First-principles data

When a sheet of Hf2TiSe3Te3 (+0.5% biaxial strain in its plane) is calculated with DFT (PBEsol), the E_vac − EF is 4.96 eV.
When a 2D sheet of Hf2ZrSnSe8 (under an in-plane biaxial strain of +1%) is calculated with SCAN, the E_vac − EF is 6.07 eV.
When a 2D sheet of VSn2S6 (under an in-plane biaxial strain of +2%) is calculated with DFT (PBE) (remark: doubtful), the E_vac − EF is 5.95 eV.
When a sheet of HfTaSe4 (+2% biaxial strain in its plane) is calculated with WC, the E_vac − EF is 5.07 eV.
We ran DFT (PBE) on a 2D sheet of WReS3Se (remark: doubtful) and found that its E_vac − EF is 4.04 eV.
When a 2D sheet of ZrSeTe (under an in-plane biaxial strain of -2%) is calculated with DFT (LDA) (remark: doubtful), the E_vac − EF is 5.14 eV.
We ran PBE+D2 on a sheet of In2Te3 (+1% biaxial strain in its plane) and found that its E_vac − EF is 5.36 eV.
When a sheet of NbSe2 is calculated with DFT (PBE), the E_vac − EF is 5.54 eV.
We ran DFT (PBEsol) on a 2D sheet of CuSn3O4 (remark: doubtful) and found that its E_vac − EF is 4.85 eV.
When a 2D sheet of WNbSe4 is calculated with DFT (r2SCAN), the E_vac − EF is 5.65 eV.
We ran DFT (PBE) on a 2D sheet of FeAlO2Cl2 (remark: not the ground state; doubtful) and found that its E_vac − EF is 6.49 eV.
We ran DFT (PBE) on a 2D sheet of RuFeBr6 (under an in-plane biaxial strain of -1.6%) (remark: doubtful) and found that its E_vac − EF is 5.66 eV.
We ran WC on a sheet of ZnAl2Te4 (remark: doubtful) and found that its E_vac − EF is 3.20 eV.
We ran DFT (PBE) on a sheet of Pt2STe (remark: doubtful) and found that its E_vac − EF is 4.49 eV.
We ran rev-vdW-DF2 on a 2D sheet of TaMoSe4 (+1.5% in-plane uniaxial strain perpendicular to the shortest lattice vector) and found that its E_vac − EF is 5.65 eV.
We ran WC on a 2D sheet of HfSTe and found that its E_vac − EF is 4.75 eV.